DFT results

crystal & space group & theory & ρλ figure of merit along the worst transport axis [×10⁻¹⁶ Ω m²] \\
\hline
LaRuP2 & P21/m & DFT (r2SCAN) & 53.8 \\